Computed values

orthorhombic ordered NbAs₀.₅P₀.₅ [Imm2, No. 44], (010) slab, 5.1 Å film by GGA-PBEsol => WF 4.5 eV
hexagonal LaAu₂ [P6/mmm, No. 191], (101̄1) slab, 5.4 Å film by PET-OMAD-S (machine-learned potential) => surface energy σ 0.8 J m⁻²
Sc2Se3 [Pnma], (010) surface, 3.8 Å film by GGA-PBE => surface energy σ 0.2 J m⁻²
monoclinic MgZn₂O₃ [C2, No. 5], (100) slab, 4.8 Å film by GGA-PBEsol => conduction band minimum below the vacuum level 3.6 eV
monoclinic ordered TiSi₀.₈₇₅Ge₀.₁₂₅ [P2/m, No. 10], silicon-site arsenic (site 5 of 5), 1 in 14 by MACE-MPA-0 (machine-learned potential) (remark: doubtful) => substitution energy 0.3 eV
HfZr4C2N3 [C2/m], neutral Hf interstitial, 30-atom cell by GGA-PBE => average DOS within approximately ±0.4 eV of the Fermi level 0.294 states/eV per atom
tetragonal ordered Cd₀.₂Hg₀.₈Se [I4̄m2, No. 119], (100) slab, 6.6 Å film by GGA-PBE => conduction band minimum below the vacuum level 4.7 eV
lanthanum, film, in (0001) orientation,, about 9 Å thick, with Y for the outermost La by LDA => WF 3.4 eV